Q: What does DFT-PBEsol give for AgCa₂Cd in P4/mmm, No. 123?
A: The lowest optical phonon at the zone centre (negative if imaginary) is 33.05 cm⁻¹, the resistivity from phonons at 300 K (in the basal plane) is 12.55 μΩ cm, the resistivity from phonons at 300 K (along c) is 12.59 μΩ cm, the electron-phonon coupling constant λ is 0.352 and the electrons' mean free path at 300 K is 8.571 nm.

Q: What does DFT-PBEsol give for Ca₂GaPt₂ in Immm, No. 71?
A: The lowest optical phonon at the zone centre (negative if imaginary) is 89.86 cm⁻¹, the electron-phonon coupling constant λ is 0.337 and the electrons' mean free path at 300 K is 9.194 nm.

Task: estimate the DFT-HSE06 result for AlMoV₄ in P4/mmm, No. 123 (under an applied pressure of 2 GPa).
Answer: lowest optical phonon at the zone centre (negative if imaginary) 88.66 cm⁻¹

Task: estimate the r2SCAN+D3(BJ) result for AsRhSe in P2₁3, No. 198.
Answer: lowest optical phonon at the zone centre (negative if imaginary) 130.0 cm⁻¹, mean electronic relative permittivity 18.45, long-wavelength refractive index (mean over directions) 4.295 and birefringence (extraordinary less ordinary index) 0.000

Task: estimate the DFT-PBEsol result for InLa₂Sn in P4/mmm, No. 123 (lattice fixed to that of La₂InGa).
Answer: lowest optical phonon at the zone centre (negative if imaginary) 71.81 cm⁻¹

Q: What does DFT-PBEsol give for zinc-blende gallium antimonide in F4̄3m, No. 216 ((001)-plane biaxial strain: +2%, cell clamped out of plane)?
A: The lowest optical phonon at the zone centre (negative if imaginary) is 208.1 cm⁻¹.

Task: estimate the HISS result for GaNPSb in P3m1, No. 156.
Answer: lowest optical phonon at the zone centre (negative if imaginary) 42.64 cm⁻¹

Task: estimate the DFT-HSE06 result for ordered ScP₀.₂₅Sb₀.₇₅ in Cmmm, No. 65.
Answer: lowest optical phonon at the zone centre (negative if imaginary) 79.70 cm⁻¹